First-principles data

Formula  System  Functional  Remark  EB(In 3d) − ⟨EB(In 3d, defect-free film)⟩ [eV]
low-density amorphous InGaZnO4 (5.24 g/cm³)  In atom (with a share of the trapped electrons; neighbours O at 2.13, 2.14 and 2.15 Å; nearest metal Ga at 2.64 Å; 2.62 Å from the defect) at interstitial H (charge -1; as a hydroxyl; nearest metals Zn at 2.5 Å, Ga at 2.5 Å, In at 2.6 Å, In at 2.7 Å and Zn at 3.0 Å)  HSE06 ΔSCF on r2SCAN geometries  not checked against measurements; a learned potential made the glass; metals trap two of the electrons, and in HSE06 such forms are almost never as stable as charge +1; includes a lasting rearrangement of the glass; without the cell's charged background, about 0.2 eV higher per unit of positive charge  -0.05